CaRh2Zn2B [P4/mmm]; DFT-r2SCAN; volume 16 Å3/atom
La₂RuCu₃ [No. 8]; DFT-r2SCAN; volume 20 Å3/atom